Simulation summary

| Formula | Space group | Functional | Electron effective mass [m_e] |
|---|---|---|---|
| LuAlBr4Cl2 | C2 | rVV10 | 0.55 |
| AgCuRbFrTe2 | C2/m, No. 12 | r2SCAN+rVV10 | 0.11 |